DFT results

| Crystal | Space group | Method | Result |
|---|---|---|---|
| Ca2HgF6 | Immm | r2SCAN | electron DOS mass mde 0.72 m_e; effective DOS Nc (T = 300 K) 1.5e+19 cm⁻³; energy distance from the lowest conduction band to the next 4.59 eV; mh 4.0 m_e; hole DOS mass mdh 6.3 m_e; VB effective density of states at room temperature 4e+20 cm⁻³ |
| BaSr2TiO5 (barium strontium titanium oxide) | #71 | r2SCAN | electron DOS mass mde 2.3 m_e; effective DOS Nc (T = 300 K) 8.5e+19 cm⁻³; energy distance from the lowest conduction band to the next 0.05 eV; mh 2.2 m_e; hole DOS mass mdh 3.6 m_e; VB effective density of states at room temperature 1.7e+20 cm⁻³ |
| K3NpCl6 | R-3 | r2SCAN+rVV10 | electron DOS mass mde 21 m_e; effective DOS Nc (T = 300 K) 2.5e+21 cm⁻³; splitting between the lowest CB and the next like-spin CB 0.12 eV; separation between the spin-up and spin-down conduction band minima 0.77 eV; hole DOS mass mdh 11 m_e; VB effective density of states at room temperature 8.9e+20 cm⁻³ |
| Tl3Sc2PuS6 (thallium scandium plutonium sulfide) | #12 | r2SCAN | electron DOS mass mde 15 m_e; effective DOS Nc (T = 300 K) 1.4e+21 cm⁻³; splitting between the lowest CB and the next like-spin CB 0.00 eV; hole DOS mass mdh 16 m_e; VB effective density of states at room temperature 1.6e+21 cm⁻³; ΔE to next VB (same spin) 0.14 eV |
| Rb4Mg3Br10 (rubidium magnesium bromide) | #139 | r2SCAN+rVV10 | electron DOS mass mde 0.48 m_e; effective DOS Nc (T = 300 K) 8.4e+18 cm⁻³; energy distance from the lowest conduction band to the next 0.53 eV; mh 2.8 m_e; hole DOS mass mdh 4.3 m_e; VB effective density of states at room temperature 2.3e+20 cm⁻³ |
| Tl2LaCeS4 (thallium lanthanum cerium sulfide) | #10 | r2SCAN+rVV10 | electron DOS mass mde 5.1 m_e; effective DOS Nc (T = 300 K) 2.9e+20 cm⁻³; splitting between the lowest CB and the next like-spin CB 0.00 eV; separation between the spin-up and spin-down conduction band minima 0.35 eV; hole DOS mass mdh 14 m_e; VB effective density of states at room temperature 1.3e+21 cm⁻³ |
| Ga2ZrCl6 (gallium zirconium chloride) | #14 | r2SCAN+rVV10 | electron DOS mass mde 2.5 m_e; effective DOS Nc (T = 300 K) 1e+20 cm⁻³; energy distance from the lowest conduction band to the next 0.07 eV; mh 1.9 m_e; hole DOS mass mdh 3.7 m_e; VB effective density of states at room temperature 1.8e+20 cm⁻³ |
| HgInGaTe4 (mercury indium gallium telluride) | #82 | r2SCAN+rVV10 | electron DOS mass mde 0.12 m_e; effective DOS Nc (T = 300 K) 1e+18 cm⁻³; energy distance from the lowest conduction band to the next 0.52 eV; mh 0.48 m_e; hole DOS mass mdh 1.1 m_e; VB effective density of states at room temperature 3e+19 cm⁻³ |
| Rb3KAu2Sb2 (rubidium potassium gold antimonide) | #6 | r2SCAN+rVV10 | electron DOS mass mde 0.45 m_e; effective DOS Nc (T = 300 K) 7.6e+18 cm⁻³; energy distance from the lowest conduction band to the next 0.51 eV; mh 2.3 m_e; hole DOS mass mdh 3.6 m_e; VB effective density of states at room temperature 1.7e+20 cm⁻³ |
| Sr2TmMoO6 (strontium thulium molybdenum oxide) | #12 | r2SCAN+U | electron DOS mass mde 2.3 m_e; effective DOS Nc (T = 300 K) 9e+19 cm⁻³; splitting between the lowest CB and the next like-spin CB 0.14 eV; mh 6.5 m_e; hole DOS mass mdh 12 m_e; VB effective density of states at room temperature 1e+21 cm⁻³ |
| Nb2Se9 (niobium selenide) | #15 | r2SCAN+rVV10 | electron DOS mass mde 1.9 m_e; effective DOS Nc (T = 300 K) 6.7e+19 cm⁻³; energy distance from the lowest conduction band to the next 0.00 eV; mh 3.8 m_e; hole DOS mass mdh 4.7 m_e; VB effective density of states at room temperature 2.6e+20 cm⁻³ |
| C16H15ClN4O2 | #2 | r2SCAN+rVV10 | electron DOS mass mde 9.7 m_e; effective DOS Nc (T = 300 K) 7.6e+20 cm⁻³; energy distance from the lowest conduction band to the next 0.04 eV; mh 8.8 m_e; hole DOS mass mdh 10 m_e; VB effective density of states at room temperature 7.9e+20 cm⁻³ |
| PuH2CP2O6 | #12 | r2SCAN | electron DOS mass mde 14 m_e; effective DOS Nc (T = 300 K) 1.4e+21 cm⁻³; splitting between the lowest CB and the next like-spin CB 0.00 eV; separation between the spin-up and spin-down conduction band minima 1.05 eV; mh 11 m_e; hole DOS mass mdh 5.7 m_e |
| AcPSe | #107 | r2SCAN+rVV10 | electron DOS mass mde 4.0 m_e; effective DOS Nc (T = 300 K) 2e+20 cm⁻³; energy distance from the lowest conduction band to the next 0.15 eV; mh 2.4 m_e; hole DOS mass mdh 3.6 m_e; VB effective density of states at room temperature 1.7e+20 cm⁻³ |
| Ba2CaC6O6N6 | R-3 | r2SCAN | electron DOS mass mde 8.6 m_e; effective DOS Nc (T = 300 K) 6.3e+20 cm⁻³; energy distance from the lowest conduction band to the next 0.00 eV; mh 7.0 m_e; hole DOS mass mdh 16 m_e; VB effective density of states at room temperature 1.6e+21 cm⁻³ |
| KBeAcF6 (potassium beryllium actinium fluoride) | #11 | r2SCAN | electron DOS mass mde 0.55 m_e; effective DOS Nc (T = 300 K) 1e+19 cm⁻³; energy distance from the lowest conduction band to the next 1.19 eV; mh 7.3 m_e; hole DOS mass mdh 12 m_e; VB effective density of states at room temperature 1.1e+21 cm⁻³ |
| Ba2ThTiS6 (barium thorium titanium sulfide) | #12 | r2SCAN+rVV10 | electron DOS mass mde 1.9 m_e; effective DOS Nc (T = 300 K) 6.7e+19 cm⁻³; energy distance from the lowest conduction band to the next 0.05 eV; mh 1.2 m_e; hole DOS mass mdh 2.1 m_e; VB effective density of states at room temperature 7.4e+19 cm⁻³ |
| CH5NaO6P2 | #14 | r2SCAN+rVV10 | electron DOS mass mde 0.54 m_e; effective DOS Nc (T = 300 K) 9.9e+18 cm⁻³; energy distance from the lowest conduction band to the next 1.09 eV; mh 6.9 m_e; hole DOS mass mdh 11 m_e; VB effective density of states at room temperature 9.3e+20 cm⁻³ |
| CsK2IrH6 (cesium potassium iridium hydride) | #225 | r2SCAN | electron DOS mass mde 2.1 m_e; effective DOS Nc (T = 300 K) 7.8e+19 cm⁻³; energy distance from the lowest conduction band to the next 0.20 eV; mh 27 m_e; hole DOS mass mdh 46 m_e; VB effective density of states at room temperature 7.8e+21 cm⁻³ |
| Ba2AlSbTe5 | #36 | r2SCAN+rVV10 | electron DOS mass mde 0.65 m_e; effective DOS Nc (T = 300 K) 1.3e+19 cm⁻³; energy distance from the lowest conduction band to the next 0.00 eV; mh 0.53 m_e; hole DOS mass mdh 0.95 m_e; VB effective density of states at room temperature 2.3e+19 cm⁻³ |
| Rb2Pu3ZrO12 | Cm | r2SCAN | electron DOS mass mde 6.8 m_e; effective DOS Nc (T = 300 K) 4.5e+20 cm⁻³; splitting between the lowest CB and the next like-spin CB 0.02 eV; separation between the spin-up and spin-down conduction band minima 0.76 eV; mh 8.2 m_e; hole DOS mass mdh 6.2 m_e |
| AgAlMo2O8 (silver aluminum molybdenum oxide) | #15 | r2SCAN | electron DOS mass mde 6.3 m_e; effective DOS Nc (T = 300 K) 4e+20 cm⁻³; energy distance from the lowest conduction band to the next 0.00 eV; mh 10 m_e; hole DOS mass mdh 14 m_e; VB effective density of states at room temperature 1.3e+21 cm⁻³ |
| C12H30N8O6Pt | #2 | r2SCAN+rVV10 | electron DOS mass mde 4.1 m_e; effective DOS Nc (T = 300 K) 2.1e+20 cm⁻³; energy distance from the lowest conduction band to the next 0.43 eV; mh 4.2 m_e; hole DOS mass mdh 7.6 m_e; VB effective density of states at room temperature 5.2e+20 cm⁻³ |
| zircon-type YPO4 | - | r2SCAN | electron DOS mass mde 4.4 m_e; effective DOS Nc (T = 300 K) 2.3e+20 cm⁻³; energy distance from the lowest conduction band to the next 0.02 eV; mh 3.1 m_e; hole DOS mass mdh 4.2 m_e; VB effective density of states at room temperature 2.1e+20 cm⁻³ |
| RbReO2F4 | #113 | r2SCAN+rVV10 | electron DOS mass mde 30 m_e; effective DOS Nc (T = 300 K) 4.2e+21 cm⁻³; energy distance from the lowest conduction band to the next 0.00 eV; hole DOS mass mdh 44 m_e; VB effective density of states at room temperature 7.2e+21 cm⁻³; energy separation between the two highest valence bands 0.00 eV |
| Na4Y3BiS8 | R-3m | r2SCAN | electron DOS mass mde 1.2 m_e; effective DOS Nc (T = 300 K) 3.3e+19 cm⁻³; energy distance from the lowest conduction band to the next 0.00 eV; mh 1.3 m_e; hole DOS mass mdh 5.7 m_e; VB effective density of states at room temperature 3.4e+20 cm⁻³ |
| BaAu2GeSe2S2 | #5 | r2SCAN+rVV10 | electron DOS mass mde 0.57 m_e; effective DOS Nc (T = 300 K) 1.1e+19 cm⁻³; energy distance from the lowest conduction band to the next 1.47 eV; mh 0.49 m_e; hole DOS mass mdh 0.62 m_e; VB effective density of states at room temperature 1.2e+19 cm⁻³ |
| Cd3(AsO4)2 | P21/c | r2SCAN | electron DOS mass mde 0.32 m_e; effective DOS Nc (T = 300 K) 4.5e+18 cm⁻³; energy distance from the lowest conduction band to the next 1.50 eV; mh 4.4 m_e; hole DOS mass mdh 5.9 m_e; VB effective density of states at room temperature 3.6e+20 cm⁻³ |
| Li2SrThCl8 (lithium strontium thorium chloride) | #10 | r2SCAN+rVV10 | electron DOS mass mde 19 m_e; effective DOS Nc (T = 300 K) 2.1e+21 cm⁻³; energy distance from the lowest conduction band to the next 0.00 eV; mh 13 m_e; hole DOS mass mdh 16 m_e; VB effective density of states at room temperature 1.6e+21 cm⁻³ |
| Na2CdSnS4 (sodium cadmium tin sulfide) | #82 | r2SCAN+rVV10 | electron DOS mass mde 0.32 m_e; effective DOS Nc (T = 300 K) 4.6e+18 cm⁻³; energy distance from the lowest conduction band to the next 1.70 eV; mh 0.99 m_e; hole DOS mass mdh 0.98 m_e; VB effective density of states at room temperature 2.4e+19 cm⁻³ |
| Al2O3 | P-31c | r2SCAN | electron DOS mass mde 0.41 m_e; effective DOS Nc (T = 300 K) 6.6e+18 cm⁻³; energy distance from the lowest conduction band to the next 1.86 eV; mh 3.0 m_e; hole DOS mass mdh 5.6 m_e; VB effective density of states at room temperature 3.3e+20 cm⁻³ |
| Ra2HIO6 | #8 | r2SCAN | electron DOS mass mde 0.55 m_e; effective DOS Nc (T = 300 K) 1e+19 cm⁻³; energy distance from the lowest conduction band to the next 2.84 eV; mh 8.8 m_e; hole DOS mass mdh 9.0 m_e; VB effective density of states at room temperature 6.8e+20 cm⁻³ |